Compound; Symmetry; Theory; Result
Tl2SnF6; P-3m1; r2SCAN+rVV10; total magnetic moment per atom 0.00 μB/atom
inverse Heusler Fe2RhGe; -; PBE; total magnetic moment per atom 1.26 μB/atom
ilmenite-type LN; -; an optimally tuned hybrid (PBE-based); "tuned fraction of short-range exact exchange 23.2 %; mean-square spread of the Wannier orbital chosen for optimal tuning 1.09 Å²"
AsPSe3; R3; r2SCAN; calculated energy gap 1.07 eV